We ran rev-vdW-DF2 on an ordered monolayer of the sulfonic acid C10H5F17O3S (R-SO3H → RSO3* + ½ H2, R = 1H,1H,2H,2H-perfluorodecyl) on pristine Al(111) (3.63 molecules per nm², 1 per cell) (remark: not checked against measurements; a thicker slab binds a little more weakly) and found that its reaction energy per molecule (from the uncoated surface and the gas, negative if favourable) is -2.80 eV and its reaction energy per area (from the uncoated surface and the gas, negative if favourable) is -10.2 eV/nm².